Task: estimate the HSE06 ΔSCF on r2SCAN+rVV10 geometries result for a C atom (bonded to 3 H and Si; C-Si 1.85 Å) of intact adsorbed SiMe3(NHSiMe3) on bare a-InGaZnO4 surface (surface coverage 0.86 nm⁻²) (remark: not checked against measurements; one small patch, and a learned potential made the glass; a bond of the surface opens).
Answer: core-level C 1s binding-energy shift (relative to C bonded to 3 H and Si in gaseous SiMe3(NHSiMe3)) -0.25 eV

Task: estimate the rev-vdW-DF2 result for Ni(CH2CHCH2)2* → Ni(CH2CHCH2)* + CH2CHCH2* on the (111) face of NiSi, Ni/Si-terminated, with 5.2 CH3 nm⁻² preadsorbed (surface cell area 1.16 nm²) (remark: this method missed its lab check on clean surfaces' barriers; the saddle has no imaginary mode on a rigid slab; the surface itself rearranges; the layer rearranges into a higher form than its reference, and a lower one may exist; getting through the layer probably has a higher barrier; the saddle is mainly another motion than the bond's breaking).
Answer: energy barrier for the surface reaction from the adsorbed initial state 0.41 eV and ETS − E(gas-phase reactant) -0.07 eV

Task: estimate the DFT-r2SCAN result for interstitial H near the Al2O3–InAs(001) interface (In-terminated InAs) (2.0 Å into the InAs from interface 2, the lower cation-terminated (001) face of InAs against Al2O3, bonded to 1 As at charge +1, bonded to 1 In at charge -1, Fermi level at the VBM of InAs, against H2 molecules) (remark: one site in one model; includes a wider rearrangement of the stack; not converged with the cell's size; not checked against measurements).
Answer: E^f (q = +1) -0.35 eV

Q: What does DFT-PBEsol give for wurtzite GaN with Zn on 8.33% of the cation sites and Zr on 8.33% of the cation sites ((0001) film at -2% biaxial strain, one quasi-random Ga40Zn4Zr4N48 cell, uniform polarization reversal through the layered hexagonal structure) (remark: the same calculation in r2SCAN+rVV10 missed its lab check; real films switch at far lower fields)?
A: The intrinsic coercive field from the maximum slope of the switching path, forward is 42.1 MV/cm and the backward intrinsic coercive field (maximum-slope estimate from the switching path) is 40.8 MV/cm.

Q: What does HISS give for a H_{i}-W_{Hf} pair in HZO (space group Pc, monoclinic) (M_tot = 0 μ_B at q = +3, M_tot = 1 μ_B at q = +2) (remark: the pair isn't bound at some charges; the host also self-traps holes; such values missed their lab check)?
A: The free-to-bound emission linewidth at 0 K (hole capture in charge state +2) is 0.54 eV.

Q: What does r2SCAN+rVV10 give for the band of the rock of CH2 bonded to C and Ru (mixed with the bend of CH bonded to two C, Pt and Ru; twist of CH2 bonded to C and Ru; the higher in wavenumber of 2 such; one mode per cell) at the reacting site after the step Pt(MeCp)Me3 → C9H15Pt* + H* (Pt(MeCp)Me3 dissociates at a C-H bond of the ring's methyl) on clean Ru(0001) surface (cell area 1.0 nm²) (remark: not checked against measurements; the product may have lower forms)?
A: The IR intensity per cell from the dynamic dipole normal to the surface is 0.0 km/mol.

Q: What does HSE06 on r2SCAN geometries give for an O atom (bonded to 1 In and 2 Ga; 3.18 Å from the defect) at an O vacancy holding one H (charge +1; as H on metal; the missing O was bonded to 2 In and 1 Ga; nearest metals Ga at 1.9 Å, In at 2.7 Å, Ga at 3.0 Å, Ga at 3.2 Å and In at 3.2 Å) in amorphous In-Ga mixed oxide with a molar In-to-Ga ratio of 1:2 (remark: such values missed their lab check; a learned potential made the glass)?
A: The ¹⁷O quadrupolar coupling constant C_Q is 4.16 MHz.

Q: What does RPBE on r2SCAN geometries give for vacancy-mediated vanadium diffusion in purple plague (space group Fm-3m, cubic) (substituting for Al, as a complex with a vacant Al site) (remark: not checked against measurements; activation energies built on it missed their lab check)?
A: The migration barrier in all three dimensions is 1.17 eV and the highest saddle-point energy for solute jumps, relative to the most stable solute–vacancy pair is 1.17 eV.

Task: estimate the rev-vdW-DF2 result for the band of the O-H stretch of hydrogen-bonded OH bonded to Si (one mode per cell) at the reacting site before the step O-MoOCl3* + NH3 → O-MoOCl2(NH2)* + HCl (earlier: MoOCl4 binds at O-H and loses Cl as HCl) on (101)-oriented alpha-cristobalite SiO2 with 4.9 Q3 Si-OH surface sites per nm² (cell area 1.6 nm²).
Answer: bond length averaged over the stretching bonds 0.979 Å

Task: estimate the DFT-r2SCAN result for interstitial H near the interface of HfO2 on In-terminated InP(001) (0.5 Å into the amorphous HfO2 from interface 2, the lower cation-terminated (001) face of InP against HfO2, bonded to 1 H at charge +1, bonded to 1 Hf + 1 In at charge -1, Fermi level at the VBM of InP, against H2 molecules) (remark: one site in one model; the defect moves or rebonds away from this site; not checked against measurements).
Answer: E^f (q = +1) -1.38 eV

Q: What does HSE06 on r2SCAN+rVV10 geometries give for a single layer of NbOI2-type NbOI2 (under +4% biaxial strain, relaxed from a polar initial structure) (remark: not checked against measurements)?
A: The in-plane 2D polarization is 197 pC/m and the effective charge from the dipole moment per metal atom divided by its polar displacement is 8.0 e.

Task: estimate the HISS result for a Mg_{Sn} center in cassiterite (tin dioxide) (M_tot = 1 μ_B at q = -1, M_tot = 0 μ_B at q = -2).
Answer: configuration coordinate displacement ΔQ for the -1/-2 transition 3.19 amu^½ Å and largest atomic displacement between the -1 and -2 charge states 0.18 Å